[r²SCAN] oxygen vacancy with incorporated nitrogen near the interface between amorphous HfO2 and the amorphous InGa3Zn2O8 beneath it, in the amorphous HfO2, 0.1 Å away from interface 2 (remark: one site in one model; shallow levels aren't counted; includes a wider rearrangement of the stack; its depth differs with its charge): stable charge state at the VBM of amorphous InGa3Zn2O8 = 4 e, stable defect charge for the Fermi level at the bottom of the conduction band of amorphous InGa3Zn2O8 = -1 e
[TASK] hydrogen interstitial near the heterointerface of an amorphous Al2O3 film on amorphous InGa3Zn2O8, d = 0.9 Å from interface 1 into a-InGa3Zn2O8, bonding: 1 O (q = +1), 1 Ga + 1 Zn (q = -1) (remark: one site in one model; shallow levels aren't counted; its depth differs with its charge): stable charge state at the VBM of amorphous InGa3Zn2O8 = 1 e, stable defect charge for the Fermi level at the bottom of the conduction band of amorphous InGa3Zn2O8 = -1 e